Simulation summary

Compound; Space group; Case; Method; Elastic constant C33 [GPa]; Elastic constant C44 [GPa]; Poisson's ratio (Hill average); Longitudinal speed of sound in a polycrystal [km/s]; Transverse speed of sound in a polycrystal [km/s]; Elastic Debye temperature [K]
Rh2Al2Si; P-3m1; -; r2SCAN; 302.0; 93.82; 0.311; 6.654; 3.483; 472.7
CaPt3Si2; P6/mmm; on the lattice of CaNi3Si2; r2SCAN; 753.8; 155.3; 0.332; 6.752; 3.385; 470.9